compound & space group & case & theory & remark & result & lab value \\
\hline
BSb & - & sheet & PBEsol0 & - & calculated E$_g$ 1.09 eV & - \\
YIn$_2$N$_3$ & C2/c & biaxial ε$_∥$ = -3%, (001) plane & GGA-PBEsol & - & E$_{strain}$ 28.91 meV/atom; mean biaxial stress (tension positive) -12.09 GPa & - \\
Ti$_2$CoSi & F$\bar{4}$3m & - & WC & - & magnetic moment 0.75 μB per atom & - \\
Ti$_2$SiGeN$_4$O$_2$ & P1 & biaxial ε$_∥$ = -1%, (001) plane & GGA-PBEsol & - & calculated lowest direct bandgap 2.601 eV & - \\
ScInGa2Al2N6 & Cm & -0.5% biaxial strain in the (100) plane & GGA-PBEsol & - & calculated E$_g$ 2.01 eV & - \\
GeSi$_2$O$_6$ & C2 & (100)-plane biaxial strain: -2.25%, cell clamped out of plane & GGA-PBE & - & mean NN distance 1.653 Å; shortest Si–neighbor distance in the first coordination shell 1.636 Å; largest Si–ligand distance in the first coordination shell 1.645 Å & - \\
FeCoPd & I4mm & - & MACE-MPA-0 (machine-learned potential) & doubtful: it relaxed to a cell whose proportions differ from the given one's by over 8% & G$_{VRH}$ 57.44 GPa; VRH-averaged elastic modulus E 153.2 GPa; single-crystal elastic constant C11 243.6 GPa; single-crystal elastic constant C12 59.92 GPa; single-crystal elastic constant C13 148.1 GPa; single-crystal elastic constant C33 200.2 GPa & - \\
ordered Sc$_{0.5}$In$_{0.5}$N & P4/mmm & - & GGA-PBEsol & doubtful & ε$_∞$ (isotropic average) 10.88; long-wavelength refractive index n$_∞$ averaged over polarisation directions 3.298 & - \\
Cu$_4$Al$_3$ & C2/m & biaxial ε$_∥$ = -2%, (001) plane & r²SCAN & - & unit-cell parameter a 8.319 Å; b-axis lattice constant 2.684 Å; lattice parameter c 7.909 Å; mass density 6.322 g/cc; mean NN distance 2.503 Å; shortest Cu–neighbor distance in the first coordination shell 2.466 Å & unstrained Cu4Al3 (ζ): density = 5.6 g/cm³ \\
ordered Ge$_{0.5}$Si$_{0.5}$O$_2$ & P321 & - & GGA-PBEsol & - & V/N 16.8 Å³/atom & - \\
nitratine (NaNO3) & R-3c & - & GGA-PBE & doubtful: the differences between the cells may be largely numerical noise or rounding & average electron effective mass 2.45 m₀ & - \\
KRuMnAs$_2$ & I$\bar{4}$m2 & - & GGA-PBE & - & magnetic moment 0.47 μB per atom & - \\